First-principles data

Au$_3$In [Pm-3m, No. 221] by SG4 -> theoretical bandgap 0.0 eV
Mg$_3$Se$_2$Te$_3$Zn$_2$ [R3m, No. 160], (10-10) biaxial strain, ε = +3% by PBEsol+D3(BJ) -> theoretical bandgap 0.6 eV
AsO$_6$PSc$_2$ [R3m, No. 160] by HSE06 -> theoretical bandgap 5.0 eV
Br$_2$CsK [R-3m, No. 166], external pressure of 2 GPa by TASK -> theoretical bandgap 7.5 eV